| Formula | Symmetry | Theory | Remark | Result |
|---|---|---|---|---|
| KVOF4 | Pna2_1 | r²SCAN | - | magnetic moment 0.00 μB/atom |
| BaBiCuS3 | Cmcm | r²SCAN | - | magnetic moment 0.00 μB/atom |
| BaCdTeS | Cmc21 | vdW-DF-cx | - | formation energy -1.29 eV/atom |
| Hf2ReRh | Fm-3m | PBEsol | - | density 15.88 g/cm³; states at Fermi level 0.24 per eV per atom |
| Tl2MgSiSe4 | Cm | an optimally tuned hybrid (PBE-based) | - | tuned share of exact exchange at short range 31.6 %; spread of the Wannier function that it's tuned on 5.46 Å² |
| Ba(N3)F | P63/mmc | r²SCAN | - | volume 19.6 Å³/atom |
| Cs2P3 | Fmmm | r²SCAN+rVV10 with independent particles and HSE06's gap, where absorption reaches 1 per μm | by direct transitions alone, 0.46 eV above the indirect gap | photon energy at which absorption reaches 1 per μm 1.83 eV |
| LiYSn | P63mc | HSE06 | - | magnetic moment 0.00 μB/atom |